When ordered Cd0.5Hg0.5S0.25Se0.75 (space group Amm2, #38) is calculated with DFT (LDA) (remark: doubtful: it includes the strain energy of another functional's geometry), the mixing enthalpy with respect to Amm2 Cd4SSe3 and Amm2 Hg4SSe3 is 3.547 meV atom⁻¹.
We ran B1WC on ordered Cd0.75Hg0.25S0.25Se0.75 (space group Amm2, #38) (remark: doubtful: it includes the strain energy of another functional's geometry) and found that its mixing enthalpy with respect to Amm2 Cd4SSe3 and Amm2 Hg4SSe3 is 7.496 meV atom⁻¹.